Simulation summary

We ran transition-state theory on optB88-vdW//r2SCAN+rVV10 (no better than guessing on published processes) on the initial uptake of (2,4-dimethylpentadienyl)(ethylcyclopentadienyl)ruthenium after the inhibitor acetic acid (100 Pa; a full layer wherever it stays) on bare TiN(100) versus amorphous SiO2 with 4.1 OH per nm² (precursor at 10 Pa) (remark: r2SCAN+rVV10 missed its lab check on sticking probabilities; first steps on ideal surfaces, not a film's selectivity; one patch of a glass that a learned potential made; the slab has a lower form; this approach missed its lab check on selectivity; uptake on SiO2 is rough; uptake on TiN(100) may be too low) and found that its log10 of the uptake rate on TiN(100) over that on SiO2 (150 °C) is -50.7.